Simulation summary

When the (100) surface of ScGeO [P4/nmm] (3.7 Å film) is calculated with WC (remark: doubtful), the density of states within about 0.2 eV of the Fermi level is 0.489 states/eV per atom.
We ran PBEsol on the (110) surface of Mg4Ag5Bi [P4/mmm] (7.1 Å film) and found that its density of states within about 0.2 eV of the Fermi level is 0.373 states/eV per atom.
We ran HSE06 on the (100) surface of SrMg2InSn [I4mm] (9.3 Å film) (remark: doubtful) and found that its density of states within about 0.2 eV of the Fermi level is 0.295 states/eV per atom.
When NiRuScZn (110) [F$\bar{4}$3m] (6.4 Å film) is calculated with HISS, the density of states within about 0.2 eV of the Fermi level is 0.493 states/eV per atom.
When the (110) surface of RhPd4Ni4 [I4/mmm] (22.4 Å film) is calculated with optPBE-vdW, the density of states within about 0.2 eV of the Fermi level is 1.441 states/eV per atom, the spin polarisation near the Fermi level is -59.25 % and the largest spin moment on one atom is 0.947 μB.
We ran PBEsol on a (001) surface slab of GeMnZr (about 14 Å thick (on the ordered crystal's own axes), with Ti for the outermost Zr) and found that its density of states within about 0.2 eV of the Fermi level is 0.603 states/eV per atom.
We ran HSE12s on Ru6Pt [R-3m] and found that its density of states within about 0.2 eV of the Fermi level is 0.900 states/eV per atom.
We ran r2SCAN on IrLaNi$_2$ (11$\bar{2}$0) [R3m] (8.4 Å film) and found that its density of states within about 0.2 eV of the Fermi level is 1.077 states/eV per atom.
We ran rev-vdW-DF2 on Co3Pt2Al [P4/mmm] and found that its density of states within about 0.2 eV of the Fermi level is 1.223 states/eV per atom, its spin polarisation near the Fermi level is -58.56 % and its largest spin moment on one atom is 1.841 μB.
We ran r2SCAN on CoNi$_4$ [I4/m] and found that its density of states within about 0.2 eV of the Fermi level is 1.140 states/eV per atom, its spin polarisation near the Fermi level is -76.00 % and its largest spin moment on one atom is 2.005 μB.
When Pd$_3$Ta (100) [Pmmn] (9.1 Å film) is calculated with r²SCAN+SOC, the density of states within about 0.2 eV of the Fermi level is 0.655 states/eV per atom.
When the (10-10) surface of Pt3Al2 [P63/mmc] (9.3 Å film) is calculated with PBEsol, the density of states within about 0.2 eV of the Fermi level is 0.346 states/eV per atom.
We ran r2SCAN on C$_2$Ga$_2$TaTi$_3$ (11$\bar{2}$0) [P3m1] (4.6 Å film) and found that its density of states within about 0.2 eV of the Fermi level is 0.657 states/eV per atom.
When the (010) surface of La3Rh2In3 [C2/m] (9.6 Å film) is calculated with HSEsol, the density of states within about 0.2 eV of the Fermi level is 0.640 states/eV per atom.
We ran HSE06 on AsBa$_2$GePt$_6$ (11$\bar{2}$0) [R$\bar{3}$m] (6.7 Å film) and found that its density of states within about 0.2 eV of the Fermi level is 0.375 states/eV per atom.
We ran PBEsol on the (100) surface of SrMoNiP2 [I-4m2] (3.9 Å film) and found that its density of states within about 0.2 eV of the Fermi level is 0.491 states/eV per atom and its spin polarisation near the Fermi level is -35.86 %.
When Rh$_3$Sn$_4$ [C2/m] is calculated with PBEsol, the density of states within about 0.2 eV of the Fermi level is 0.491 states/eV per atom, the shear modulus (Hill average) is 41.59 GPa, the Young's modulus (Hill average) is 112.4 GPa, the Poisson's ratio (Hill average) is 0.351, the longitudinal speed of sound in a polycrystal is 4.370 km/s and the transverse speed of sound in a polycrystal is 2.093 km/s.
We ran PBEsol on AlInSi$_2$Sr$_3$ (010) [Imm2] (9.5 Å film) and found that its density of states within about 0.2 eV of the Fermi level is 0.572 states/eV per atom.
We ran PBEsol on Cu$_7$Ni$_2$ (10$\bar{1}$0) [P$\bar{3}$1m] (15.0 Å film) and found that its density of states within about 0.2 eV of the Fermi level is 0.572 states/eV per atom.
We ran LDA on the (001) surface of Hf4S [P2/c] (11.4 Å film) and found that its density of states within about 0.2 eV of the Fermi level is 1.028 states/eV per atom.
We ran HISS on a (001) film of LaPdIn2 (about 11 Å thick) and found that its density of states within about 0.2 eV of the Fermi level is 0.400 states/eV per atom.
When a freestanding sheet of Hf$_2$Se$_3$Te$_3$V [Cm] (1 layer) is calculated with rVV10, the density of states within about 0.2 eV of the Fermi level is 0.484 states/eV per atom, the spin polarisation near the Fermi level is 72.47 % and the largest spin moment on one atom is 1.482 μB.
When RhSn$_2$ [Fm$\bar{3}$m] is calculated with r2SCAN, the density of states within about 0.2 eV of the Fermi level is 0.372 states/eV per atom and the mean Fermi velocity is 8.635 10⁵ m/s.
When the (110) surface of Mg2PdAu8 [C2/m] (11.6 Å film) is calculated with HISS, the density of states within about 0.2 eV of the Fermi level is 0.234 states/eV per atom.